{"formula": "interfacial Zr in the Ir(111)/Ti-TiN(111) coincidence interface (Ti-terminated TiN)", "case": "area per solute 1.02 nm², supercell with 16:13 surface cells, rotation angle 13.9°, in-plane strains in TiN of 0.8% and 0.8%", "xc": "DFT (r2SCAN)", "remark": "not checked against measurements; an idealized interface, with no sites tried inside the TiN; the conductor would break within itself first", "E_seg^FS, solute from a bulk substitutional site in Ir to the Ir fracture surface (negative = binding) [eV]": -0.68}
{"formula": "8-formula-unit SrZrO₃ perovskite supercell with 2 Hf substituted for Zr", "case": "single SQS, zero stress, space group P21/m", "xc": "r²SCAN+rVV10", "remark": "not checked against measurements", "O-projected weight of the valence band edge": 0.95, "Zr character of the CBM": 0.75, "Hf character of the CBM": 0.10, "Sr character of the CBM": 0.08, "O character of the CBM": 0.07}
{"formula": "hydroxylated monoclinic HfO₂(001) surface (7.6 bridging OH/nm²)", "case": "Cl atom (bonded to Hf of the surface; accepting an H bond from O) of reacted AlCl3 (split into AlCl2 (on Hf and O) and Cl (on Hf)), θ = 0.95 nm⁻²", "xc": "HSE06 ΔSCF on r²SCAN+rVV10 geometries", "remark": "not checked against measurements; other products may be lower", "Cl 2p3/2 binding energy shift relative to Cl bonded to Al in gas-phase AlCl₃ [eV]": -3.77}
{"formula": "Si2CN4", "sg": "Aea2", "case": "Ga on C's site", "xc": "r²SCAN with HSE06 band edges + a polaron self-interaction correction", "remark": "this method missed its lab check on levels", "ZPL energy for electron capture by the 0 charge state [eV]": 3.62, "reorganization energy for electron capture by the q = 0 defect [eV]": 0.76, "average phonon energy for electron capture in charge state 0 [meV]": 80, "lower bound on the Huang–Rhys factor S for electron capture in charge state 0": 9.5, "classical energy barrier to non-radiative electron capture by the defect in charge state 0 [eV]": 2.71, "luminescence band width at 300 K for capture of an electron by the defect with charge 0 [eV]": 0.61}
{"formula": "bare TiN(100)", "case": "one impact of a neutral 35 eV Ar atom, incident along the normal, on a line that passes 1.08 Å from N at the top and 1.12 Å from Ti 0.2 Å below the top, slab at 0 K, at the moment of the greatest force on the projectile", "xc": "DFT (r2SCAN)", "remark": "not checked against measurements; one trajectory, not a mean", "potential energy with respect to the substrate at rest and the projectile at infinite separation [eV]": 17.97}
{"formula": "bixbyite In₂O₃", "case": "barium dopant on an indium site (Ba_In), 1 × 10²⁰ cm⁻³ defects in the -1 charge state on S₆ indium sites, relaxation time approximation at 300 K, excluding phonon scattering by free carriers", "xc": "r²SCAN + T-matrix and Boltzmann transport", "remark": "this method missed its lab check on dopants that give free carriers; the defect's scattering is probably a little low", "upper cutoff frequency for 50% of the cumulative phonon thermal conductivity [THz]": 1.5, "mean free path below which phonons carry 50% of the heat [nm]": 110}
{"formula": "amorphous mixed oxide of indium, gallium and zinc in the atomic proportions 1:4:1", "case": "hydroxyl's O at interstitial H (charge +1)", "xc": "DFT (r2SCAN)", "remark": "such values missed their lab check; a learned potential made the glass; some sites include a lasting rearrangement of the glass", "mean magnitude of the ¹⁷O quadrupolar coupling constant C_Q over the 6 sites coordinated by 1 In and 1 Ga [MHz]": 6.99, "mean magnitude of the ¹⁷O quadrupolar coupling constant C_Q over the 3 sites coordinated by 1 In and 2 Ga [MHz]": 3.83, "mean magnitude of the nuclear quadrupole coupling constant C_Q of ¹⁷O over the 4 sites bonded to 1 In, 1 Ga and 1 Zn [MHz]": 5.26}
{"formula": "product complex of the gas-phase reaction Mo(N(CH3)2)4 + Si(NH2)4 → Mo(N(CH3)2)3(NH2) + Si(NH2)3(N(CH3)2)", "case": "singlet; second reactant: a molecular model of an amino group; surface modeled: silicon nitride", "xc": "ωB97X-D3(BJ)", "remark": "spin-contaminated", "distance between the Si and N atoms that become bonded in the reaction [Å]": 1.72, "Mayer bond order of the new Si–N bond made by the reaction": 1.11}
{"formula": "2H-MoTe2 (P63/mmc) with Sb on 1% of the Te sites (2.6×10²⁰ cm⁻³)", "case": "bulk layered crystal, periodic array of neutral dopants, at the undoped r2SCAN+rVV10 lattice, site symmetry 3m", "xc": "r²SCAN+rVV10", "remark": "not checked against measurements", "average Sb nearest-neighbor distance [Å]": 2.751, "Sb off-center displacement [Å]": 0.05, "⟨dNN⟩ of the replaced atom in the pure host [Å]": 2.722}
{"formula": "the reaction HCOOH* → HCOO* + H* on Rh(211) precovered with 1.7 (MeCp) per nm²", "case": "1.78 nm² cell", "xc": "harmonic transition-state theory on rev-vdW-DF2", "remark": "this method missed its lab check on clean surfaces' barriers; the layer has a lower arrangement that the search missed; any barrier to entering the layer is left out", "log10 γ (reaction probability per gas-phase collision with the surface, no blocking by the layer, 300 °C)": 0.0}
{"formula": "a 2-atom Ru cluster on fluorinated α-Al2O3(0001), with 15.3 bridging F per nm²", "case": "lowest form found, unreacted with the surface", "xc": "r²SCAN+rVV10", "remark": "this method missed its lab check", "binding energy per atom relative to isolated adatoms (positive = bound) [eV]": 1.40, "adatom detachment energy (one atom, final state an isolated adatom) [eV]": 2.80, "E_form per atom (vs. bulk metal) [eV]": 5.10, "average binding energy per atom of the supported cluster, free-atom reference (positive = bound) [eV]": 1.57}
{"formula": "Ta₂N", "sg": "P3̄1m, No. 162", "case": "indium diffusion by exchange with a vacancy, Ta-site substitutional–vacancy pair, vacancy also on the Ta site", "xc": "DFT (r2SCAN)", "remark": "not checked against measurements", "vacancy–solute binding energy, positive for attraction [eV]": 0.44}
{"formula": "α-GaN", "case": "silicon-vacancy pair (Si_Ga–V_Ga), net magnetization 2 μB (q = 0), 1 μB (q = -1)", "xc": "HISS + one-dimensional multiphonon theory with HSE06 coupling", "remark": "the spin is unsure; from an extrapolated curve; other routes probably dominate; such values missed their lab check badly, and real capture can be far faster", "direct multiphonon hole capture cross-section at 300 K, charge state -1 [cm²]": 6.8e-19}
{"formula": "the reaction Ta(CH3)3(NH2)Cl2* + H* → Ta(CH3)2(NH2)Cl2* + CH4* on N-terminated ε-TaN(10-11)", "xc": "RPBE//rev-vdW-DF2", "remark": "this method puts whole depositions too far uphill; a bond is so stretched that an adsorbate may be little more than its pieces; a pose with a barely broken bond is lower", "ΔEr (each adsorbed species calculated separately) [eV]": -1.23}
{"formula": "NH₃-induced splitting of the Si–N bond in a water-solvated silicon nitride cluster (Si(OH)₃-NH₂)", "case": "3 extra explicit H2O, [etchant] = 1 M, associative pathway", "xc": "ωB97M-V/SMD//B3LYP-D4", "remark": "this method missed its lab check", "free energy of the pre-reaction complex with respect to the isolated reactants at 25 °C [kJ/mol]": 14.7, "Gibbs free energy of the first transition state (Si-N bond formation) relative to the separated reactants at 25 °C [kJ/mol]": 50.2, "ΔG of the adduct intermediate with respect to the separate reactants at 25 °C [kJ/mol]": 33.5, "Gibbs free energy change ΔG on going from the separated reactants to the second TS (Si–N scission) at 25 °C [kJ/mol]": 50.8, "G_rel of the product complex (25 °C, reference: infinitely separated reactants) [kJ/mol]": 0.4}
{"formula": "As substituting for Si at the Σ3 (111)[1-10] symmetric tilt grain boundary in diamond-cubic Si", "case": "q = 0, boundary area per solute 1.16 nm²", "xc": "hybrid DFT (HSE06)", "remark": "not checked against measurements; a carrier is delocalized, so it depends on the cell's size", "E_seg at the most favorable segregation site, relative to a substitutional site in bulk Si (negative if bound) [eV]": -0.04}